RPBE on r2SCAN+rVV10 geometries run on Zr/o-ZrO2/Zr stack in short circuit ((001)-oriented Pca2_1 film, (0001)-oriented metal), 8 cation layers thick, hcp Zr strained to match the film, abrupt interfaces, single domain, polarization relative to cubic fluorite (remark: the same calculation in HSE06 missed its lab check; the electrode is strained by up to 6.2%; an electrode reconstructed) finished: φ_Bn at the interface where P points from the electrode into the film = 0.47 eV, n-type SBH (polarization into the interface) = 0.65 eV, p-type Schottky barrier with polarisation pointing away from the interface = 3.44 eV, hole Schottky barrier height with polarization pointing toward the interface = 3.25 eV
LDA on r2SCAN+rVV10 geometries run on a shorted capacitor of wurtzite Al0.67Sc0.33N (0001) between Pt(111) electrodes, 8 cation planes thick, ordered alloy with zigzag chains of the rarer cation, fcc Pt strained to fit the film, abrupt single-domain model, with 2/3 N added for each outermost cation at its top interface, polarized toward the top interface (remark: the same calculation in HSE06 missed its lab check) finished: φ_Bn at the interface where P points from the electrode into the film = 1.46 eV, n-type SBH (polarization into the interface) = 1.83 eV, p-type Schottky barrier with polarisation pointing away from the interface = 1.30 eV, hole Schottky barrier height with polarization pointing toward the interface = 0.93 eV
spin-polarized r2SCAN+rVV10 on geometries relaxed without spin run on wurtzite Al0.67Sc0.33N(0001) sandwiched between short-circuited Ti-terminated TiB2(0001) electrodes, 8-cation-layer monodomain film, minority cations ordered in zigzag chains, sharp interfaces, AlB2-structure TiB2 electrodes strained to the film lattice (remark: the same calculation in HSE06 missed its lab check; the electrode is strained by up to 6.8%; sensitive to spin) finished: φ_Bn at the interface where P points from the electrode into the film = 0.53 eV, n-type SBH (polarization into the interface) = 1.62 eV, p-type Schottky barrier with polarisation pointing away from the interface = 2.89 eV, hole Schottky barrier height with polarization pointing toward the interface = 1.80 eV
PBEsol on r2SCAN+rVV10 geometries run on tetragonal P4mm BaTiO3(001) ferroelectric capacitor with Pt(001) electrodes under short-circuit boundary conditions, film: 17 cation layers, termination: TiO2, biaxial strain: -1%, electrodes: Pt (fcc) strained to the film, model: abrupt single-domain (remark: the same calculation in HSE06 missed its lab check; sensitive to the k-mesh; carriers spilled into the film in r2SCAN+rVV10, so barriers and fields reflect a pinned band edge, not the interface) finished: φ_Bn at the interface where P points from the electrode into the film = 0.34 eV, n-type SBH (polarization into the interface) = -0.32 eV, p-type Schottky barrier with polarisation pointing away from the interface = 1.49 eV, hole Schottky barrier height with polarization pointing toward the interface = 2.15 eV
TASK on r2SCAN+rVV10 geometries run on MFM capacitor of o-phase (Pca21) HfO2 (001) with its TaN(001) top and bottom electrodes shorted, d = 8 cation planes, B1-phase TaN strained to be commensurate with the film, one domain, abrupt junctions, P referred to the cubic fluorite parent phase (remark: the same calculation in HSE06 missed its lab check; the electrode is strained by up to 6.4%; an electrode reconstructed) finished: φ_Bn at the interface where P points from the electrode into the film = 2.24 eV, n-type SBH (polarization into the interface) = 1.41 eV, p-type Schottky barrier with polarisation pointing away from the interface = 3.57 eV, hole Schottky barrier height with polarization pointing toward the interface = 4.40 eV
PBEsol on r2SCAN+rVV10 geometries run on short-circuited TiN(111)/Al0.67Sc0.33N(0001)/TiN(111) capacitor with a wurtzite film and Ti-terminated electrodes, 8 cation planes thick, ordered alloy with zigzag chains of the rarer cation, rock-salt TiN strained to fit the film, abrupt single-domain model, with 1 N added for each outermost cation at its top interface, polarized toward the top interface (remark: the same calculation in HSE06 missed its lab check; the electrode is strained by up to 5.6%) finished: φ_Bn at the interface where P points from the electrode into the film = 0.48 eV, n-type SBH (polarization into the interface) = 1.74 eV, p-type Schottky barrier with polarisation pointing away from the interface = 2.41 eV, hole Schottky barrier height with polarization pointing toward the interface = 1.15 eV
r2SCAN+rVV10 run on a shorted capacitor of polar (Pca21) Hf0.5Zr0.5O2 (001) between B-ended ZrB2(0001) electrodes, 8 cation planes thick, ordered alloy, AlB2-type ZrB2 strained to fit the film, abrupt single-domain model, polarization counted from cubic fluorite (remark: the same calculation in HSE06 missed its lab check) finished: φ_Bn at the interface where P points from the electrode into the film = 1.97 eV, n-type SBH (polarization into the interface) = 2.36 eV, p-type Schottky barrier with polarisation pointing away from the interface = 2.68 eV, hole Schottky barrier height with polarization pointing toward the interface = 2.29 eV
PBEsol with a finer k-mesh on r2SCAN+rVV10 geometries run on short-circuited CoSi2(001)/ZrO2(001)/CoSi2(001) capacitor with a ferroelectric Pca2_1 film and Si-terminated electrodes, film thickness 8 cation planes, fluorite-structured CoSi2 strained in-plane to match the film, atomically sharp interfaces, single-domain state, P measured from cubic fluorite (remark: the same calculation in HSE06 missed its lab check) finished: φ_Bn at the interface where P points from the electrode into the film = 1.14 eV, n-type SBH (polarization into the interface) = 1.13 eV, p-type Schottky barrier with polarisation pointing away from the interface = 2.67 eV, hole Schottky barrier height with polarization pointing toward the interface = 2.68 eV
RPBE on r2SCAN+rVV10 geometries run on short-circuited TiN(111)/AlN(0001)/TiN(111) capacitor with a wurtzite film and Ti-terminated electrodes, 6-cation-layer monodomain film, abrupt interfaces, NaCl-type TiN strained to match (remark: the same calculation in HSE06 missed its lab check; the film is so thin that its interfaces distort its middle; sensitive to spin) finished: φ_Bn at the interface where P points from the electrode into the film = 1.87 eV, n-type SBH (polarization into the interface) = 2.13 eV, p-type Schottky barrier with polarisation pointing away from the interface = 2.48 eV, hole Schottky barrier height with polarization pointing toward the interface = 2.22 eV
LDA on r2SCAN+rVV10 geometries run on tetragonal P4mm BaTiO3(001) ferroelectric capacitor with Rh(001) electrodes under short-circuit boundary conditions, 17 cation planes thick, ending in BaO, fcc Rh strained to fit the film, abrupt single-domain model (remark: the same calculation in HSE06 missed its lab check; a band edge may be pinned at the Fermi level) finished: φ_Bn at the interface where P points from the electrode into the film = 0.19 eV, n-type SBH (polarization into the interface) = 0.50 eV, p-type Schottky barrier with polarisation pointing away from the interface = 1.60 eV, hole Schottky barrier height with polarization pointing toward the interface = 1.28 eV
TASK on r2SCAN+rVV10 geometries run on Mo/o-Hf0.5Zr0.5O2/Mo stack in short circuit ((001)-oriented Pca2_1 film, (110)-oriented metal), 8 cation planes thick, ordered alloy, bcc Mo strained to fit the film, abrupt single-domain model, polarization counted from cubic fluorite, with 1/2 O removed for each outermost cation at its top interface, polarized toward the top interface (remark: the same calculation in HSE06 missed its lab check) finished: φ_Bn at the interface where P points from the electrode into the film = 1.89 eV, n-type SBH (polarization into the interface) = 1.21 eV, p-type Schottky barrier with polarisation pointing away from the interface = 3.45 eV, hole Schottky barrier height with polarization pointing toward the interface = 4.12 eV
r2SCAN+rVV10 run on wurtzite AlN(0001) sandwiched between short-circuited B-terminated TiB2(0001) electrodes, thickness = 8 cation planes, misfit strain applied to the AlB2-type TiB2 electrodes, abrupt interfaces and a single domain assumed (remark: the same calculation in HSE06 missed its lab check) finished: φ_Bn at the interface where P points from the electrode into the film = 2.04 eV, n-type SBH (polarization into the interface) = 3.27 eV, p-type Schottky barrier with polarisation pointing away from the interface = 2.92 eV, hole Schottky barrier height with polarization pointing toward the interface = 1.69 eV